First-principles data

HSE06 run on Ru-Mo-Ni compound Ru₃Mo₃Ni₂ in P4mm, #99, lattice fixed to that of W₃Mo₃Ni₂ finished: bulk elastic modulus = 196 GPa
r²SCAN+D3(BJ) run on Hf2Sn3Se10 in C2/m, +0.75% biaxial strain in the (001) plane finished: lattice parameter a = 14.13 Å, b = 3.815 Å, lattice parameter c = 14.69 Å, volumetric mass density = 6.307 g/cm3, average nearest-neighbor distance ⟨dNN⟩ = 2.688 Å, minimum distance from Se to its nearest neighbors = 2.670 Å
PET-OMat-S (machine-learned potential) run on Hf-Fe-Al compound HfFe₄Al₈ in I4/mmm, #139, pressurized to 7.5 GPa finished: mean atomic volume = 13.3 Å3/atom
PBEsol run on Ta-Rh-Cu compound TaRhCu₄ in F-43m, #216 (remark: without LO-TO splitting) finished: top zone-centre optical mode = 401 1/cm
WC run on BaLiBi in P63/mmc finished: elastic constant C13 = 19.71 GPa, elastic constant C33 = 40.45 GPa, elastic constant C44 = 26.96 GPa, ν (Hill average) = 0.191, longitudinal wave speed cL in a polycrystal = 3.203 km/s, transverse elastic wave velocity in the polycrystal = 1.979 km/s
r2SCAN run on Lu₂NbVO₈ (lutetium niobium vanadium oxide) in C2, #5, pressurized to 3 GPa finished: theoretical bandgap energy = 2.92 eV
PBEsol+D3 run on Al₆SSe₃Te₂ in P3m1, #156, ε_biax = +1% in the (0001) plane finished: harmonic mean of the directional hole effective masses = 0.376 m0
MACE-MPA-0 (machine-learned potential) run on Pb₃Te₄ (lead telluride) in C2/m, #12 finished: wavenumber of the lowest-lying optical phonon at the Brillouin zone centre (negative if imaginary) = 20.38 1/cm
PBEsol run on Sc₂InAlN₄ (scandium indium aluminum nitride) in Cm, #8 finished: wavenumber of the lowest-lying optical phonon at the Brillouin zone centre (negative if imaginary) = 149.5 1/cm, mean electronic dielectric constant ε∞ = 8.734, n∞ (orientational average) = 2.955
BEEF-vdW run on Mn-Ag compound Mn₂Ag₃ in I4/mmm, #139 (remark: not the ground state; doubtful: it includes the strain energy of another functional's geometry) finished: heat of formation = 0.23 eV atom⁻¹
OFR2 run on ZnS in P63/mmc finished: theoretical minimum direct band gap = 1.861 eV [expt.: ZnS (cubic, F-43m): band gap = 3.68 eV (298 K)]
rev-vdW-DF2 run on Li₂HfBr₆ (lithium hafnium bromide) in P-31m, #162 finished: bulk elastic modulus = 16 GPa
HSE06 run on Br₄Cl₂KLiTe in C2, #5 finished: mean atomic volume = 33.3 Å3/atom
r²SCAN+rVV10 run on Br₄Cd₂I₄PbSn in P-1, #2 finished: mean atomic volume = 35.4 Å3/atom
r2SCAN run on La2PdAs2 in P63/mmc, at 1.5 GPa finished: DOS within ~0.2 eV of EF = 0.178 states/eV per atom
WC run on AlB2-type Si₂U finished: DOS within ~0.2 eV of EF = 1.824 states/eV per atom, average electron speed at the Fermi level = 1.743 10⁵ m/s, degree of spin polarisation around EF = 42.61 %, largest local magnetic moment (spin contribution) = 1.251 μ_B